Crystal	System	Method	Cd-Se distance (bond to the leaving group) [Å]	Magnitude of the imaginary frequency [cm-1]
second transition state (TS2) in the mechanism by which HCl cleaves the Cd–Se bond of Cd(OH)(H<sub>2</sub>O)<sub>2</sub>-SeH (a cluster representing CdSe) in water	3 further explicit waters, etchant at 1 mol/L, its parts already together, a path on which the metal first binds the new group; at this point: Cd-Se breaks	B3LYP-D4/C-PCM	3.651	48